DFT results

bare Cu(111) substrate, ordered monolayer of the thiol C6H6S (R-SH → RS* + ½ H2, R = phenyl), 3.64 molecules/nm², 1 per cell | r2SCAN+rVV10 on rev-vdW-DF2 geometries (remark: this kind of calculation missed its lab check; without the metal adatoms that real thiolates bind; such changes were mostly too negative) | ΔΦ -1.05 eV
bare monoclinic HfO2(-111), ordered monolayer of the thiol C11H24S (R-SH → RS* + H*, R = undecyl, H* on a surface anion), 2.29 molecules per nm², 1 per cell | optB88-vdW on rev-vdW-DF2 geometries (remark: this kind of calculation missed its lab check; such changes were mostly too negative) | ΔΦ (vacuum level shift, no band bending) -0.80 eV